Relaxed structures from a DFT study of Cu on Pt's site at the 1/2⟨110⟩ 60° dislocation in Pt (Fm-3m)

They can include metastable forms and reference structures, such as a clean host or a free molecule. Learned potentials proposed many of the starting structures, and made any amorphous part.

The defect in the dipole's cell (CuPt629), relaxed in PBEsol with the first 426 atoms held:
630
Lattice="42.2779 0 -0.6929 1.1936 27.1104 0.6847 0 0 8.3149" pbc="T T T"
Pt 24.826 0.915 -0.37
Pt 29.762 0.766 -0.285
Pt 19.886 1.14 -0.294
Pt 26.504 3.087 -0.287
Pt 40.86 10.074 -0.264
Pt 42.398 12.442 -0.335
Pt 14.929 1.365 -0.198
Pt 28.166 5.28 -0.194
Pt 23.306 5.441 -0.23
Pt 39.349 7.726 -0.17
Pt 31.406 2.979 -0.138
Pt 41.211 3.319 -0.053
Pt 33.006 5.25 -0.098
Pt 37.839 5.403 -0.083
Pt 34.724 0.798 -0.013
Pt 39.685 1.034 0.012
Pt 36.293 3.096 -0.031
Pt 20.491 14.74 0.061
Pt 6.497 8.136 0.16
Pt 19.104 19.406 0.208
Pt 20.867 21.591 0.25
Pt 3.283 10.302 0.276
Pt 22.611 23.738 0.27
Pt 24.325 25.874 0.278
Pt 1.832 7.935 0.397
Pt 19.376 26.111 0.375
Pt 3.902 3.552 0.641
Pt 0.425 5.613 0.55
Pt 2.385 1.282 0.67
Pt 5.384 5.79 0.67
Pt 7.409 1.505 0.841
Pt 42.799 23.824 0.782
Pt 39.347 25.862 0.753
Pt 27.291 0.828 1.023
Pt 22.359 1.022 1.047
Pt 17.409 1.259 1.143
Pt 24.053 3.176 1.091
Pt 12.444 1.446 1.191
Pt 28.954 3.017 1.151
Pt 19.124 3.394 1.151
Pt 9.064 3.68 1.159
Pt 30.59 5.237 1.244
Pt 25.738 5.352 1.16
Pt 20.866 5.542 1.173
Pt 15.929 5.752 1.247
Pt 22.625 7.728 1.214
Pt 41.734 7.829 1.162
Pt 32.248 0.738 1.261
Pt 33.849 3.011 1.324
Pt 14.135 3.605 1.255
Pt 35.419 5.313 1.308
Pt 40.266 5.507 1.277
Pt 10.762 5.854 1.346
Pt 17.899 7.949 1.26
Pt 13.284 8.148 1.343
Pt 19.616 10.17 1.302
Pt 37.2 0.908 1.405
Pt 42.171 1.156 1.377
Pt 38.747 3.204 1.353
Pt 8.763 8.133 1.436
Pt 14.958 10.408 1.369
Pt 16.558 12.638 1.411
Pt 2.049 26.11 1.411
Pt 7.009 26.345 1.436
Pt 10.299 10.499 1.458
Pt 11.866 12.784 1.473
Pt 18.149 14.861 1.467
Pt 13.451 15.044 1.499
Pt 8.742 15.061 1.545
Pt 19.773 17.083 1.526
Pt 15.062 17.283 1.539
Pt 10.327 17.362 1.539
Pt 7.154 19.589 1.536
Pt 3.893 21.74 1.505
Pt 8.726 21.892 1.52
Pt 5.439 24.047 1.453
Pt 5.625 10.413 1.583
Pt 7.17 12.741 1.56
Pt 4.032 14.919 1.631
Pt 5.595 17.263 1.58
Pt 2.381 19.417 1.591
Pt 16.719 19.502 1.596
Pt 11.931 19.631 1.558
Pt 13.566 21.857 1.617
Pt 10.327 24.161 1.561
Pt 4.186 8.041 1.68
Pt 0.937 10.184 1.742
Pt 2.468 12.557 1.679
Pt 0.869 17.07 1.684
Pt 18.426 21.693 1.653
Pt 20.14 23.853 1.695
Pt 15.229 24.049 1.711
Pt 21.849 25.993 1.715
Pt 11.971 26.372 1.709
Pt 16.908 26.219 1.792
Pt 2.878 5.714 1.933
Pt 1.406 3.435 2.005
Pt 4.893 1.414 2.082
Pt 41.839 25.987 2.124
Pt 6.46 3.672 2.175
Pt 40.326 23.708 2.189
Pt 42.273 19.314 2.337
Pt 24.826 0.915 2.402
Pt 42.398 12.442 2.437
Pt 29.762 0.766 2.487
Pt 19.886 1.14 2.478
Pt 9.943 1.492 2.474
Pt 26.504 3.087 2.484
Pt 21.594 3.28 2.498
Pt 23.306 5.441 2.541
Pt 40.859 10.074 2.507
Pt 14.929 1.365 2.573
Pt 31.406 2.979 2.634
Pt 16.637 3.508 2.587
Pt 28.166 5.28 2.577
Pt 18.411 5.65 2.59
Pt 8.079 5.824 2.644
Pt 39.349 7.726 2.602
Pt 20.252 7.835 2.617
Pt 36.293 3.096 2.741
Pt 41.211 3.319 2.719
Pt 11.615 3.668 2.662
Pt 33.006 5.25 2.674
Pt 37.839 5.403 2.688
Pt 13.394 5.828 2.683
Pt 15.576 8.061 2.684
Pt 21.955 10.049 2.667
Pt 17.285 10.295 2.717
Pt 34.724 0.798 2.759
Pt 39.685 1.034 2.783
Pt 11.017 8.177 2.773
Pt 12.629 10.482 2.798
Pt 18.898 12.518 2.77
Pt 14.214 12.732 2.826
Pt 20.491 14.74 2.833
Pt 2.986 23.939 2.84
Pt 4.534 26.236 2.789
Pt 6.497 8.136 2.932
Pt 7.97 10.47 2.898
Pt 9.519 12.784 2.899
Pt 15.803 14.967 2.87
Pt 11.096 15.078 2.904
Pt 17.423 17.193 2.923
Pt 7.96 17.331 2.938
Pt 12.695 17.344 2.923
Pt 4.767 19.512 2.939
Pt 9.541 19.634 2.925
Pt 1.466 21.637 2.916
Pt 6.312 21.83 2.886
Pt 11.142 21.902 2.95
Pt 7.883 24.131 2.87
Pt 9.486 26.403 2.935
Pt 3.283 10.302 3.048
Pt 4.817 12.664 3.001
Pt 6.387 15.004 2.968
Pt 3.231 17.173 3.01
Pt 19.104 19.406 2.98
Pt 14.325 19.58 2.967
Pt 20.867 21.591 3.021
Pt 15.994 21.783 3.035
Pt 22.611 23.738 3.042
Pt 12.779 24.121 3.044
Pt 24.325 25.874 3.05
Pt 1.679 14.814 3.077
Pt 17.681 23.958 3.103
Pt 19.376 26.111 3.147
Pt 1.832 7.935 3.169
Pt 14.443 26.308 3.173
Pt 0.425 5.613 3.322
Pt 2.385 1.282 3.441
Pt 3.902 3.552 3.412
Pt 5.385 5.79 3.442
Pt 39.347 25.862 3.524
Pt 7.409 1.505 3.613
Pt 42.799 23.824 3.553
Pt 27.291 0.828 3.794
Pt 22.359 1.022 3.818
Pt 17.409 1.259 3.915
Pt 28.954 3.017 3.923
Pt 24.053 3.176 3.863
Pt 19.124 3.394 3.923
Pt 9.064 3.68 3.931
Pt 25.738 5.352 3.931
Pt 20.866 5.543 3.944
Pt 41.734 7.829 3.933
Pt 32.248 0.738 4.032
Pt 12.444 1.446 3.963
Pt 14.135 3.605 4.027
Pt 30.59 5.237 4.016
Pt 40.266 5.507 4.048
Pt 15.929 5.752 4.018
Pt 22.625 7.728 3.986
Pt 17.9 7.949 4.032
Pt 42.171 1.156 4.149
Pt 33.849 3.011 4.096
Pt 38.747 3.204 4.125
Pt 35.419 5.313 4.079
Pt 10.763 5.854 4.118
Pt 13.284 8.148 4.114
Pt 19.616 10.17 4.074
Pt 14.958 10.408 4.14
Pt 37.2 0.908 4.177
Pt 8.763 8.133 4.208
Pt 10.299 10.499 4.23
Pt 16.558 12.638 4.183
Pt 11.866 12.784 4.245
Pt 18.149 14.861 4.239
Pt 5.439 24.047 4.225
Pt 2.049 26.11 4.182
Pt 7.009 26.345 4.208
Pt 7.17 12.741 4.331
Pt 13.451 15.044 4.271
Pt 8.742 15.061 4.316
Pt 19.773 17.083 4.298
Pt 15.062 17.283 4.311
Pt 10.327 17.362 4.311
Pt 7.153 19.589 4.308
Pt 11.931 19.631 4.33
Pt 3.893 21.74 4.277
Pt 8.726 21.892 4.292
Pt 10.327 24.161 4.332
Pt 5.625 10.413 4.355
Pt 2.468 12.557 4.45
Pt 4.032 14.919 4.403
Pt 5.595 17.263 4.352
Pt 2.381 19.417 4.362
Pt 16.719 19.502 4.367
Pt 18.426 21.693 4.425
Pt 13.566 21.857 4.389
Pt 4.186 8.041 4.452
Pt 0.937 10.184 4.514
Pt 0.869 17.07 4.456
Pt 20.14 23.853 4.467
Pt 15.229 24.049 4.482
Pt 21.849 25.992 4.487
Pt 11.971 26.372 4.48
Pt 16.908 26.219 4.564
Pt 2.878 5.714 4.705
Pt 1.406 3.435 4.777
Pt 4.894 1.414 4.854
Pt 6.46 3.672 4.947
Pt 41.839 25.987 4.895
Pt 40.325 23.708 4.96
Pt 42.273 19.314 5.109
Pt 24.826 0.915 5.174
Pt 19.886 1.14 5.25
Pt 9.943 1.492 5.246
Pt 42.398 12.442 5.208
Pt 29.762 0.766 5.259
Pt 14.929 1.365 5.345
Pt 26.504 3.087 5.256
Pt 21.594 3.28 5.27
Pt 28.166 5.28 5.349
Pt 23.306 5.441 5.313
Pt 40.859 10.074 5.279
Pt 31.406 2.979 5.406
Pt 16.638 3.508 5.359
Pt 11.615 3.668 5.433
Pt 33.006 5.25 5.445
Pt 18.412 5.65 5.362
Pt 8.079 5.824 5.416
Pt 39.349 7.726 5.373
Pt 20.252 7.835 5.389
Pt 21.955 10.049 5.439
Pt 34.724 0.798 5.53
Pt 36.293 3.096 5.513
Pt 41.211 3.319 5.491
Pt 37.839 5.403 5.46
Pt 13.394 5.828 5.455
Pt 15.576 8.061 5.456
Pt 11.017 8.177 5.545
Pt 17.285 10.295 5.489
Pt 18.898 12.518 5.542
Pt 39.685 1.034 5.555
Pt 12.629 10.482 5.569
Pt 14.214 12.732 5.597
Pt 20.491 14.74 5.604
Pt 15.803 14.967 5.641
Pt 2.986 23.939 5.612
Pt 7.883 24.131 5.642
Pt 4.534 26.236 5.56
Pt 6.497 8.136 5.703
Pt 7.97 10.47 5.67
Pt 9.519 12.784 5.67
Pt 6.387 15.004 5.739
Pt 11.096 15.078 5.675
Pt 17.423 17.193 5.695
Pt 7.96 17.331 5.71
Pt 12.695 17.344 5.695
Pt 4.767 19.512 5.711
Pt 9.541 19.634 5.697
Pt 14.325 19.58 5.739
Pt 1.465 21.637 5.688
Pt 6.312 21.83 5.658
Pt 11.142 21.902 5.722
Pt 9.486 26.403 5.706
Pt 3.283 10.302 5.819
Pt 4.817 12.664 5.772
Pt 1.679 14.814 5.848
Pt 3.231 17.173 5.782
Pt 19.104 19.406 5.751
Pt 20.867 21.591 5.793
Pt 15.994 21.783 5.807
Pt 22.61 23.738 5.813
Pt 12.779 24.121 5.815
Pt 24.325 25.874 5.822
Pt 1.832 7.935 5.94
Pt 17.68 23.958 5.875
Pt 19.376 26.111 5.919
Pt 14.443 26.308 5.944
Pt 0.425 5.613 6.093
Pt 2.385 1.282 6.213
Pt 3.902 3.552 6.184
Pt 5.385 5.79 6.213
Pt 42.799 23.824 6.325
Pt 39.347 25.862 6.296
Pt 7.409 1.505 6.384
Pt 27.291 0.828 6.566
Pt 22.359 1.022 6.59
Pt 24.053 3.176 6.634
Pt 17.409 1.259 6.687
Pt 12.444 1.446 6.735
Pt 28.954 3.017 6.695
Pt 19.124 3.394 6.695
Pt 9.064 3.68 6.702
Pt 25.738 5.352 6.703
Pt 20.866 5.543 6.716
Pt 41.734 7.829 6.705
Pt 32.248 0.738 6.804
Pt 14.135 3.605 6.798
Pt 30.59 5.237 6.788
Pt 40.266 5.507 6.82
Pt 15.929 5.752 6.79
Pt 22.625 7.728 6.758
Pt 17.9 7.949 6.803
Pt 19.616 10.17 6.846
Pt 37.2 0.908 6.948
Pt 42.171 1.156 6.921
Pt 33.849 3.011 6.867
Pt 38.747 3.204 6.897
Pt 35.419 5.313 6.851
Pt 10.762 5.854 6.889
Pt 13.284 8.148 6.886
Pt 14.958 10.408 6.912
Pt 8.763 8.133 6.98
Pt 10.299 10.499 7.002
Pt 16.558 12.638 6.954
Pt 11.866 12.784 7.017
Pt 18.149 14.861 7.011
Pt 13.451 15.044 7.042
Pt 3.893 21.74 7.048
Pt 5.439 24.047 6.996
Pt 2.049 26.11 6.954
Pt 7.009 26.345 6.979
Pt 5.625 10.413 7.126
Pt 7.17 12.741 7.103
Pt 8.742 15.061 7.088
Pt 19.773 17.083 7.07
Pt 5.595 17.263 7.123
Pt 15.062 17.283 7.083
Pt 10.327 17.362 7.083
Pt 2.381 19.417 7.134
Pt 16.719 19.502 7.139
Pt 7.153 19.589 7.08
Pt 11.931 19.631 7.101
Pt 8.726 21.892 7.063
Pt 10.327 24.161 7.104
Pt 4.186 8.041 7.224
Pt 2.468 12.557 7.222
Pt 4.032 14.919 7.174
Pt 0.869 17.07 7.227
Pt 18.426 21.693 7.196
Pt 13.566 21.857 7.16
Pt 20.14 23.853 7.239
Pt 0.937 10.184 7.286
Pt 15.229 24.049 7.254
Pt 21.849 25.992 7.259
Pt 16.908 26.219 7.336
Pt 11.971 26.372 7.252
Pt 1.406 3.435 7.549
Pt 2.878 5.714 7.477
Pt 4.893 1.414 7.625
Pt 6.46 3.672 7.718
Pt 40.325 23.708 7.732
Pt 41.839 25.987 7.667
Pt 42.273 19.314 7.88
Pt 9.943 1.492 8.018
Pt 21.594 3.28 8.042
Pt 16.637 3.508 8.131
Pt 18.411 5.65 8.134
Pt 11.615 3.668 8.205
Pt 8.079 5.824 8.187
Pt 13.393 5.828 8.227
Pt 20.252 7.835 8.16
Pt 15.576 8.061 8.227
Pt 21.955 10.049 8.211
Pt 11.017 8.177 8.317
Pt 17.285 10.295 8.261
Pt 12.629 10.482 8.341
Pt 18.898 12.518 8.314
Pt 4.533 26.236 8.332
Pt 7.97 10.47 8.442
Pt 14.214 12.732 8.369
Pt 9.519 12.784 8.442
Pt 15.803 14.967 8.413
Pt 11.096 15.078 8.447
Pt 6.312 21.83 8.429
Pt 2.986 23.939 8.384
Pt 7.883 24.131 8.414
Pt 4.817 12.664 8.544
Pt 6.387 15.004 8.511
Pt 17.423 17.193 8.467
Pt 7.96 17.331 8.482
Pt 12.695 17.344 8.467
Pt 4.767 19.512 8.483
Pt 9.541 19.634 8.468
Pt 14.325 19.58 8.511
Pt 1.465 21.637 8.46
Pt 11.142 21.902 8.493
Pt 9.485 26.403 8.478
Pt 1.679 14.814 8.62
Pt 3.231 17.173 8.554
Pt 15.994 21.783 8.578
Pt 17.68 23.958 8.647
Pt 12.779 24.121 8.587
Pt 14.443 26.308 8.716
Pt 39.258 14.588 -0.261
Pt 25.013 7.635 -0.173
Pt 36.133 9.883 -0.159
Pt 37.692 12.229 -0.21
Pt 29.801 7.513 -0.135
Pt 34.576 7.556 -0.115
Pt 31.403 9.794 -0.117
Pt 26.667 9.852 -0.116
Pt 28.277 12.093 -0.076
Pt 32.983 12.103 -0.122
Pt 29.88 14.389 -0.051
Pt 34.552 14.41 -0.138
Pt 23.581 12.274 -0.045
Pt 25.177 14.5 0.01
Cu 31.431 16.649 -0.04
Pt 32.958 18.983 -0.02
Pt 26.784 16.728 0.05
Pt 22.112 16.962 0.119
Pt 28.438 18.985 0.075
Pt 30.987 21.262 0.073
Pt 23.828 19.184 0.161
Pt 25.811 21.381 0.173
Pt 27.603 23.526 0.166
Pt 29.291 25.686 0.234
Pt 32.668 23.457 0.269
Pt 34.323 25.637 0.583
Pt 36.343 21.347 0.754
Pt 37.829 23.59 0.781
Pt 41.305 21.53 0.871
Pt 39.894 19.209 1.019
Pt 40.047 12.33 1.115
Pt 41.606 14.703 1.06
Pt 38.44 16.843 1.137
Pt 27.406 7.557 1.228
Pt 38.497 9.972 1.182
Pt 35.337 12.145 1.227
Pt 36.905 14.484 1.192
Pt 32.189 7.512 1.268
Pt 36.962 7.633 1.253
Pt 29.037 9.799 1.272
Pt 33.767 9.818 1.253
Pt 24.306 9.943 1.271
Pt 30.633 12.084 1.289
Pt 25.928 12.171 1.325
Pt 32.199 14.394 1.281
Pt 33.72 16.676 1.272
Pt 35.222 18.998 1.259
Pt 21.238 12.393 1.361
Pt 27.525 14.41 1.365
Pt 22.831 14.615 1.422
Pt 29.126 16.653 1.374
Pt 30.702 18.93 1.401
Pt 24.444 16.838 1.473
Pt 26.149 19.071 1.507
Pt 28.357 21.304 1.508
Pt 30.125 23.461 1.534
Pt 21.477 19.298 1.577
Pt 33.657 21.312 1.556
Pt 23.325 21.484 1.603
Pt 25.1 23.625 1.604
Pt 26.807 25.768 1.621
Pt 31.789 25.646 1.723
Pt 35.274 23.469 2.019
Pt 36.84 25.729 2.112
Pt 38.852 21.429 2.259
Pt 40.789 16.96 2.446
Pt 39.257 14.588 2.51
Pt 37.538 19.102 2.505
Pt 29.8 7.511 2.636
Pt 25.012 7.634 2.599
Pt 36.132 9.883 2.612
Pt 37.693 12.227 2.561
Pt 34.542 14.416 2.63
Pt 36.098 16.731 2.607
Pt 34.576 7.555 2.656
Pt 31.403 9.785 2.654
Pt 26.668 9.854 2.655
Pt 28.28 12.098 2.695
Pt 32.985 12.086 2.652
Pt 23.58 12.273 2.727
Pt 29.865 14.362 2.718
Pt 31.431 16.64 2.697
Pt 32.951 19.003 2.748
Pt 25.173 14.498 2.781
Pt 26.77 16.727 2.825
Pt 28.441 18.975 2.843
Pt 31.004 21.277 2.848
Pt 22.114 16.962 2.892
Pt 23.829 19.184 2.933
Pt 25.814 21.383 2.944
Pt 27.607 23.525 2.938
Pt 32.677 23.463 3.041
Pt 29.293 25.687 3.006
Pt 34.326 25.638 3.354
Pt 36.347 21.349 3.527
Pt 41.306 21.531 3.643
Pt 37.831 23.59 3.553
Pt 41.606 14.703 3.832
Pt 39.895 19.21 3.791
Pt 40.047 12.331 3.886
Pt 38.442 16.843 3.91
Pt 32.189 7.507 4.04
Pt 27.406 7.558 3.999
Pt 36.962 7.632 4.025
Pt 29.035 9.798 4.043
Pt 33.769 9.811 4.026
Pt 24.306 9.942 4.043
Pt 38.497 9.972 3.954
Pt 35.338 12.147 3.998
Pt 36.903 14.481 3.961
Pt 35.222 19.003 4.026
Pt 30.634 12.068 4.062
Pt 25.927 12.17 4.097
Pt 21.237 12.392 4.132
Pt 27.517 14.409 4.14
Pt 32.202 14.372 4.068
Pt 33.74 16.68 4.067
Pt 22.831 14.614 4.194
Pt 29.114 16.648 4.162
Pt 24.443 16.839 4.247
Pt 30.702 18.943 4.186
Pt 26.153 19.075 4.279
Pt 21.476 19.299 4.348
Pt 28.36 21.299 4.278
Pt 33.658 21.313 4.329
Pt 30.127 23.462 4.306
Pt 23.325 21.484 4.374
Pt 25.101 23.625 4.376
Pt 26.808 25.768 4.392
Pt 31.791 25.647 4.495
Pt 35.275 23.47 4.792
Pt 36.841 25.729 4.884
Pt 38.852 21.428 5.032
Pt 40.788 16.96 5.216
Pt 37.694 12.227 5.333
Pt 39.257 14.588 5.282
Pt 37.537 19.102 5.277
Pt 29.8 7.511 5.409
Pt 25.012 7.634 5.37
Pt 34.576 7.555 5.428
Pt 31.403 9.785 5.427
Pt 26.668 9.855 5.428
Pt 36.132 9.883 5.385
Pt 32.985 12.085 5.418
Pt 34.544 14.415 5.409
Pt 36.1 16.731 5.373
Pt 28.28 12.099 5.468
Pt 23.58 12.273 5.499
Pt 29.866 14.363 5.495
Pt 31.427 16.645 5.54
Pt 32.95 19.005 5.529
Pt 25.174 14.498 5.555
Pt 26.773 16.728 5.592
Pt 28.443 18.974 5.622
Pt 30.996 21.275 5.614
Pt 22.114 16.962 5.661
Pt 23.828 19.184 5.704
Pt 25.813 21.383 5.716
Pt 27.606 23.525 5.708
Pt 32.674 23.462 5.812
Pt 29.292 25.687 5.777
Pt 34.325 25.637 6.126
Pt 36.343 21.348 6.298
Pt 37.83 23.59 6.325
Pt 41.305 21.53 6.414
Pt 41.606 14.703 6.603
Pt 39.894 19.208 6.562
Pt 38.497 9.972 6.726
Pt 40.047 12.33 6.658
Pt 36.905 14.483 6.732
Pt 38.44 16.843 6.684
Pt 32.189 7.512 6.813
Pt 27.406 7.557 6.77
Pt 36.962 7.632 6.796
Pt 29.037 9.799 6.815
Pt 33.767 9.818 6.8
Pt 24.306 9.942 6.814
Pt 30.633 12.082 6.837
Pt 35.337 12.145 6.768
Pt 35.222 18.998 6.798
Pt 25.928 12.172 6.869
Pt 21.238 12.393 6.904
Pt 27.528 14.412 6.914
Pt 32.2 14.391 6.853
Pt 33.728 16.677 6.855
Pt 22.832 14.615 6.966
Pt 29.133 16.655 6.955
Pt 24.445 16.839 7.021
Pt 30.703 18.927 6.975
Pt 26.15 19.071 7.049
Pt 28.355 21.304 7.049
Pt 21.476 19.298 7.119
Pt 33.654 21.31 7.101
Pt 23.324 21.484 7.145
Pt 30.125 23.461 7.079
Pt 25.1 23.624 7.148
Pt 26.807 25.768 7.164
Pt 31.79 25.646 7.267
Pt 35.27 23.469 7.564
Pt 36.839 25.729 7.655
Pt 38.851 21.427 7.803
Pt 40.79 16.96 7.989
Pt 37.535 19.099 8.048
Pt 36.087 16.728 8.149
